{"formula": "the reaction Si3H8* → SiH3SiH2* + SiH3* on Si-terminated Mo3Si(110) precovered with 3.7 N(CH3)2 per nm²", "case": "1.35 nm² cell", "xc": "optB88-vdW//rev-vdW-DF2", "remark": "the same calculation in rev-vdW-DF2 missed its lab check on clean surfaces' barriers; the layer rearranges into a higher form than its reference, and a lower one may exist; the search may have missed a lower arrangement of the layer", "energy of the transition state relative to the gas-phase reactant [eV]": -1.23, "energy of the transition state less that on the clean surface, both relative to the gas [eV]": 0.29}
{"formula": "decomposition of AlI3* to AlI2* + I* on Al/Ni-terminated NiAl(110) preloaded with 3.0 (EtCp)/nm²", "case": "lateral cell area: 1.64 nm²", "xc": "optB88-vdW//rev-vdW-DF2", "remark": "the same calculation in rev-vdW-DF2 missed its lab check on clean surfaces' barriers; the saddle has no imaginary mode on a rigid slab; any barrier to entering the layer is left out", "energy of the transition state relative to the gas-phase reactant [eV]": -0.57}
{"formula": "N(CH3)2 ligand loss, Al(N(CH3)2)3* → Al(N(CH3)2)2* + N(CH3)2*, on the Al-terminated RuAl(100) surface carrying 16.1 preadsorbed O atoms per nm²", "case": "lateral cell area: 1.61 nm²", "xc": "r2SCAN+rVV10//rev-vdW-DF2", "remark": "the same calculation in rev-vdW-DF2 missed its lab check on clean surfaces' barriers; the surface itself rearranges; counts from the reactant's rearranged layer; the top may be too high, as its layer is in a higher form than the reactant's; may include a further rebuilding of the surface; any barrier to entering the layer is left out; only an estimate, as no saddle converged", "energy of the transition state relative to the gas-phase reactant [eV]": -1.90}
{"formula": "reaction MoHCp(CO)3* → MoH(cyclo[CCHCHCHCH])(CO)3* + H* on Mo(110) precovered with 11.4 H per nm²", "case": "lateral cell area: 1.75 nm²", "xc": "rev-vdW-DF2", "remark": "this method missed its lab check on clean surfaces' barriers; the barrier may be far too high, as the path may not begin at the reactant's lowest pose", "energy of the transition state relative to the gas-phase reactant [eV]": -2.66}
{"formula": "the reaction Ru(chd)(CO)3* → Ru(cyclo[CH2CHCHCHCHCH])(CO)3* + H* on Ru(10-15) precovered with 5.9 CO per nm²", "case": "1.69 nm² cell, chd: 1,3-cyclohexadiene", "xc": "optB88-vdW//rev-vdW-DF2", "remark": "the same calculation in rev-vdW-DF2 missed its lab check on clean surfaces' barriers; the barrier may be far too high, as the path may not begin at the reactant's lowest pose; any barrier to entering the layer is left out", "energy of the transition state relative to the gas-phase reactant [eV]": -2.10}
{"formula": "reaction PtCl2(CO)2* → PtCl2(CO)* + CO* on Si-terminated PtSi(011) (axes b < a < c) precovered with 17.7 Pt per nm²", "case": "lateral cell area: 1.58 nm²", "xc": "optB88-vdW//rev-vdW-DF2", "remark": "the same calculation in rev-vdW-DF2 missed its lab check on clean surfaces' barriers; the surface itself rearranges", "energy of the transition state relative to the gas-phase reactant [eV]": -2.77}
{"formula": "BH2F* → BH2* + F* on Pt(111)", "xc": "optB88-vdW//rev-vdW-DF2", "remark": "the same calculation in rev-vdW-DF2 missed its lab check; only an estimate, as no saddle converged; a reactant or product has no intact minimum", "energy of the transition state relative to the gas-phase reactant [eV]": -0.09}
{"formula": "AlH3(N(CH3)3)(a) → AlH3(a) + N(CH3)3(a) over Ir (111) at a Cl precoverage of 6.8 per nm²", "case": "lateral cell area: 1.03 nm²", "xc": "r2SCAN+rVV10//rev-vdW-DF2", "remark": "the same calculation in rev-vdW-DF2 missed its lab check on clean surfaces' barriers; only an estimate, as no saddle converged", "energy of the transition state relative to the gas-phase reactant [eV]": -3.19}
{"formula": "dissociation of adsorbed SiH2I2 into adsorbed SiH2I and adsorbed I on Ni-terminated δ-Ni2Si(100), axes ordered b < a < c, at a CH2CHCH2 precoverage of 2.9 nm⁻²", "case": "lateral cell area: 1.05 nm²", "xc": "optB88-vdW//rev-vdW-DF2", "remark": "the same calculation in rev-vdW-DF2 missed its lab check on clean surfaces' barriers; the barrier may be too high, as the path starts above the reactants' lowest state; the saddle has no imaginary mode on a rigid slab; the layer rearranges into a higher form than its reference, and a lower one may exist; the barrier may be too low, as DFT didn't follow the whole path", "energy of the transition state relative to the gas-phase reactant [eV]": -0.41, "energy of the transition state less that on the clean surface, both relative to the gas [eV]": 1.84}
{"formula": "the reaction HCOOH* → HCO* + OH* on Rh(111) precovered with 1.9 (MeCp) per nm²", "case": "1.57 nm² cell", "xc": "r2SCAN+rVV10//rev-vdW-DF2", "remark": "the same calculation in rev-vdW-DF2 missed its lab check on clean surfaces' barriers; any barrier to entering the layer is left out; the slab's lower magnetic state isn't used", "energy of the transition state relative to the gas-phase reactant [eV]": -0.51}
{"formula": "reaction TiCpCl3* → TiCl3* + (Cp)* on Si-terminated C54-TiSi2(111) precovered with 13.9 H per nm²", "case": "lateral cell area: 1.36 nm²", "xc": "RPBE//rev-vdW-DF2", "remark": "the surface itself rearranges; may include a further rebuilding of the surface; the path may rise further; a lower path may have been missed; only an estimate, as no saddle converged", "energy of the transition state relative to the gas-phase reactant [eV]": 2.57}
{"formula": "splitting of adsorbed SiFI3 into adsorbed SiI3 and one fluorine adatom on the silicon-terminated (210) face of HfSi (axis lengths b < c < a)", "xc": "optB88-vdW//rev-vdW-DF2", "remark": "the same calculation in rev-vdW-DF2 missed its lab check; it probably has a faster way to split", "energy of the transition state relative to the gas-phase reactant [eV]": -1.53}
{"formula": "reaction Al(EtCp)I2* → AlI2* + (EtCp)* on Al-terminated Ni2Al3(10-11)", "xc": "rev-vdW-DF2", "remark": "this method missed its lab check", "energy of the transition state relative to the gas-phase reactant [eV]": -2.39}
{"formula": "the reaction Al(CH3)2Cl* → Al(CH3)2* + Cl* on Al/Sc-terminated Al3Sc(111) precovered with 7.7 Br per nm²", "case": "1.16 nm² cell", "xc": "r2SCAN+rVV10//rev-vdW-DF2", "remark": "the same calculation in rev-vdW-DF2 missed its lab check on clean surfaces' barriers; the saddle has no imaginary mode on a rigid slab; any barrier to entering the layer is left out; the saddle is mainly another motion than the bond's breaking", "energy of the transition state relative to the gas-phase reactant [eV]": 0.47}
{"formula": "IrF6* → IrF5* + F* on Al/Ir-terminated IrAl(110) with 6.8 preadsorbed CH3 per nm²", "case": "lateral cell area: 1.02 nm²", "xc": "RPBE//rev-vdW-DF2", "remark": "the saddle has no imaginary mode on a rigid slab; any barrier to entering the layer is left out", "energy of the transition state relative to the gas-phase reactant [eV]": -1.51}
{"formula": "reaction Si3H8* → SiH3SiHSiH3* + H* on Si-terminated IrSi(011) (axes b < a < c) precovered with 2.5 CH2CHCH2 per nm²", "case": "lateral cell area: 1.57 nm²", "xc": "RPBE//rev-vdW-DF2", "remark": "the layer rearranges into a higher form than its reference, and a lower one may exist", "energy of the transition state relative to the gas-phase reactant [eV]": 2.01}
{"formula": "the reaction Co(acac)2* → Co(CH3C(O)CHC(CH2)O)(acac)* + H* on Al/Co-terminated CoAl(110)", "case": "acac: acetylacetonate", "xc": "RPBE//rev-vdW-DF2", "remark": "the program warned about an electronic state", "energy of the transition state relative to the gas-phase reactant [eV]": 0.85}
{"formula": "the reaction MoCl5* → MoCl4* + Cl* on Si-terminated tetragonal MoSi2(112) precovered with 4.8 Cl per nm²", "case": "1.24 nm² cell", "xc": "RPBE//rev-vdW-DF2", "remark": "the surface itself rearranges; the layer rearranges into a higher form than its reference, and a lower one may exist", "energy of the transition state relative to the gas-phase reactant [eV]": 2.12, "energy of the transition state less that on the clean surface, both relative to the gas [eV]": 4.17}
{"formula": "Al3Ti(110) surface reaction TiI4* → TiI3* + I* (Al-terminated slab, 17.1 at./nm² of preadsorbed Al)", "case": "lateral cell area: 1.4 nm²", "xc": "optB88-vdW//rev-vdW-DF2", "remark": "the same calculation in rev-vdW-DF2 missed its lab check on clean surfaces' barriers; the saddle has no imaginary mode on a rigid slab", "energy of the transition state relative to the gas-phase reactant [eV]": -1.74, "energy of the transition state less that on the clean surface, both relative to the gas [eV]": 0.59}
{"formula": "the reaction Ti(N(CH3)2)2Cl2* → Ti(N(CH3)2)2Cl* + Cl* on Al-terminated γ-TiAl(110) precovered with 7.3 CH3 per nm²", "case": "1.37 nm² cell", "xc": "r2SCAN+rVV10//rev-vdW-DF2", "remark": "the same calculation in rev-vdW-DF2 missed its lab check on clean surfaces' barriers; the barrier may be far too high, as the path may not begin at the reactant's lowest pose; the surface itself rearranges; counts from the reactant's rearranged layer; any barrier to entering the layer is left out; the slab's lower magnetic state isn't used", "energy of the transition state relative to the gas-phase reactant [eV]": -0.02}
{"formula": "reaction Ni(iPr-dad)2* → Ni(iPr-dad)* + iPr-dad* on Ni/Si-terminated NiSi(111) precovered with 2.6 H per nm²", "case": "1.54 nm² cell, iPr-dad: 1,4-diisopropyl-1,4-diazabutadiene", "xc": "rev-vdW-DF2", "remark": "this method missed its lab check on clean surfaces' barriers; the layer rearranges into a higher form than its reference, and a lower one may exist; any barrier to entering the layer is left out; DFT didn't follow the whole path; the saddle is mainly another motion than the bond's breaking", "energy of the transition state relative to the gas-phase reactant [eV]": -0.37}
{"formula": "reaction AlH3(N(CH3)3)* → AlH2(N(CH3)3)* + H* on Al/Cu-terminated θ-CuAl2(101)", "xc": "r2SCAN+rVV10//rev-vdW-DF2", "remark": "the same calculation in rev-vdW-DF2 missed its lab check; the path may not begin at the reactant's pose; it probably has a faster way to split", "energy of the transition state relative to the gas-phase reactant [eV]": -1.26}
{"formula": "reaction HCl* → Cl* + H* on Si-terminated MnP-type RhSi(011) (axes b < a < c) precovered with 15.2 F per nm²", "case": "lateral cell area: 1.58 nm²", "xc": "rev-vdW-DF2", "remark": "this method missed its lab check on clean surfaces' barriers; the layer has a lower arrangement that the search missed; the surface itself rearranges; the layer rearranges into a lower form than its reference; may include a further rebuilding of the surface; the layer is metastable; only an estimate, as no saddle converged; a reactant or product has no intact minimum", "energy of the transition state relative to the gas-phase reactant [eV]": 0.12, "energy of the transition state less that on the clean surface, both relative to the gas [eV]": 0.36}
{"formula": "SiH3N(CH3)2* → N(CH3)2* + SiH3* on the (100) face of CoSi, Co/Si-terminated, with 1.3 iPr-amd nm⁻² preadsorbed", "case": "1.56 nm² cell, iPr-amd: N,N'-diisopropylacetamidinate", "xc": "rev-vdW-DF2", "remark": "this method missed its lab check on clean surfaces' barriers; the program warned about an electronic state; only an estimate, as no saddle converged", "energy of the transition state relative to the gas-phase reactant [eV]": -0.08}
{"formula": "the reaction SiH2Cl2* → SiH2Cl* + Cl* on Si-terminated TaSi2(10-12) precovered with 7.9 CH3O per nm²", "case": "1.53 nm² cell", "xc": "rev-vdW-DF2", "remark": "this method missed its lab check on clean surfaces' barriers; the layer has a lower arrangement that the search missed; the saddle has no imaginary mode on a rigid slab; the surface itself rearranges; counts from the reactant's rearranged layer; the top may be too high, as its layer is in a higher form than the reactant's; the search may have missed a lower arrangement of the layer; may include a further rebuilding of the surface; a lower path, on which other bonds change too, may exist; the barrier may be too low, as DFT didn't follow the whole path", "energy of the transition state relative to the gas-phase reactant [eV]": 0.64}
{"formula": "reaction Al(CH3CH(CH2)CH3)2(MeCp)* → Al(CH3CH(CH2)CH3)2* + (MeCp)* on Al-terminated D023-ZrAl3(110)", "xc": "RPBE//rev-vdW-DF2", "remark": "the top lies below the separated reactants or products", "energy of the transition state relative to the gas-phase reactant [eV]": 0.38}
{"formula": "the reaction SiH2F2* → SiH2F* + F* on Co/Si-terminated CoSi2(110)", "xc": "r2SCAN+rVV10//rev-vdW-DF2", "remark": "the same calculation in rev-vdW-DF2 missed its lab check; a lower path, on which other bonds change too, may exist; it probably has a faster way to split; a reactant or product has no intact minimum", "energy of the transition state relative to the gas-phase reactant [eV]": 0.43}
{"formula": "TaBr5(ads) → TaBr4(ads) + Br(ads) on Al3Ta(110) (Al termination, H precoverage 17.2 nm⁻²)", "case": "lateral cell area: 1.4 nm²", "xc": "rev-vdW-DF2", "remark": "this method missed its lab check on clean surfaces' barriers; the saddle has no imaginary mode on a rigid slab; the surface itself rearranges; the layer rearranges into a higher form than its reference, and a lower one may exist; the search may have missed a lower arrangement of the layer; may include a further rebuilding of the surface; any barrier to entering the layer is left out; the saddle is mainly another motion than the bond's breaking", "energy of the transition state relative to the gas-phase reactant [eV]": -1.15}
{"formula": "the reaction Si3H8* → SiH3SiH2SiH2* + H* on Si-terminated NbSi2(10-12) precovered with 7.8 CH3O per nm²", "case": "1.53 nm² cell", "xc": "optB88-vdW//rev-vdW-DF2", "remark": "the same calculation in rev-vdW-DF2 missed its lab check on clean surfaces' barriers; the barrier may be too high, as the path starts above the reactants' lowest state; the surface itself rearranges; the layer rearranges into a higher form than its reference, and a lower one may exist", "energy of the transition state relative to the gas-phase reactant [eV]": 1.40}